First-principles data

4H-silicon carbide, defect pair of a carbon antisite on the silicon site and a silicon antisite on the carbon site (C_Si–Si_C), 4H polytype, charge +1, spin 1/2, on the hexagonal site of C and the quasi-cubic site of Si, about Cs symmetry, nucleus: Si with 4 C at 1.88 to 1.90 Å, 4.84 Å from the atom with the most spin, mean of 2 alike by HSE06 hybrid DFT (remark: rough, as it's sensitive to the k-mesh; the isotropic part lacks core polarization) → smallest-magnitude principal value of the ²⁹Si hyperfine tensor -0.68 MHz, intermediate-magnitude principal value of the ²⁹Si hyperfine tensor 12.2 MHz, largest-magnitude principal value of the ²⁹Si hyperfine tensor 12.7 MHz